First-principles data

Task: estimate the r²SCAN result for CaAlGe3 (space group #164).
Answer: volume 22.6 Å³ per atom